Computed values

At the HSE06 level, BaPbMgF₆ (space group #107) shows a calculated VBM–CBM gap of 6.1 eV.
According to GW (G0W0@r2SCAN), phenakite-type LiZnPO₄ has a calculated VBM–CBM gap of 7.8 eV.
At the HSE06 level, clinopyroxene CaMgSi₂O₆ shows a calculated VBM–CBM gap of 7.0 eV.
According to r²SCAN, NaCu₄As₂ (space group #166) has a calculated VBM–CBM gap of 0.0 eV.
According to DD-RSH-CAM with spin-orbit coupling, FrCs₃Cl₄ (space group #229) has a calculated VBM–CBM gap of 8.3 eV.
At the HSE06 level, K4Sc3SbS8 (space group C2/m) shows a calculated VBM–CBM gap of 2.4 eV.
At the HSE06 level, ScTeI (space group Pmmn) shows a calculated VBM–CBM gap of 1.3 eV.
Experimentally, CdTe (F-43m) has a band gap of 1.5 eV (bulk). At the HSEsol level, zinc blende CdTe (space group #216) shows a calculated VBM–CBM gap of 1.5 eV.
At the r2SCANh level, NaAs₃O₄Cl₂ (space group #1) shows a calculated VBM–CBM gap of 4.6 eV.
In the lab, ZnIn2Te4 (phase not stated) shows a band gap of 1.41 eV (85 K, indirect, unpolarized reflection). According to HSE06 with spin-orbit coupling, ZnIn₂Te₄ (space group #227) has a calculated VBM–CBM gap of 0.4 eV.
According to HSE06, SbAs₃Se₆ (space group #6) has a calculated VBM–CBM gap of 0.6 eV.
According to HSE06, K₂Al₂As₂O₇ (space group #164) has a calculated VBM–CBM gap of 5.6 eV.
According to PBE, ScAl₃O₃N₂ (space group #160) has a calculated VBM–CBM gap of 3.3 eV.
According to r²SCAN, Tl2LuF5 (space group Cmcm) has a calculated VBM–CBM gap of 3.9 eV.
According to HSE06, CsTlSnSe₃ (space group #36) has a calculated VBM–CBM gap of 0.8 eV.
At the HSE06 level, Al₄(PO₄)₃(OH)₃ (space group #15) shows a calculated VBM–CBM gap of 7.8 eV.
According to r²SCAN, Rb3Hg2F7 (space group I4/mmm) has a calculated VBM–CBM gap of 1.8 eV.
At the r²SCAN level, Na₂CoIrO₄ (space group #74) shows a calculated VBM–CBM gap of 1.1 eV.
At the r²SCAN level, Cs2InGaTe4 (space group I-42m) shows a calculated VBM–CBM gap of 1.4 eV.
When V3O5 (P2/c) is measured, the optical gap is 0.62 eV (298 K). According to r2SCAN+U, V₃O₅ (space group #36) has a calculated VBM–CBM gap of 0.5 eV.
At the HSE06 level, BaSr₂Bi₂ (space group #164) shows a calculated VBM–CBM gap of 1.3 eV.
According to HSE06+D3, CaZn₂BiSb (space group #156) has a calculated VBM–CBM gap of 0.2 eV.
At the HSE06 level, Ge₂SiSe₃ (space group #8) shows a calculated VBM–CBM gap of 0.4 eV.
At the r²SCAN level, YThMo₂N₆ (space group #44) shows a calculated VBM–CBM gap of 0.0 eV.
At the HSE06 level, AcPdBi (space group #216) shows a calculated VBM–CBM gap of 0.2 eV.
According to HSE06, TlAlO₂ (space group #198) has a calculated VBM–CBM gap of 3.9 eV.
According to HSE06, KGaS2 (space group I-42d) has a calculated VBM–CBM gap of 3.7 eV.
According to r²SCAN, Ba₂MnTcO₆ (space group #225) has a calculated VBM–CBM gap of 0.0 eV.
At the r²SCAN level, KHgIn (space group #62) shows a calculated VBM–CBM gap of 0.0 eV.
According to HSE06, CsHfF₅ (space group #83) has a calculated VBM–CBM gap of 8.7 eV.
According to PBE, FeF₃ (space group #221) has a calculated VBM–CBM gap of 1.9 eV.
At the r2SCAN+U level, LiMn4O8 (space group Cm) shows a calculated VBM–CBM gap of 0.7 eV.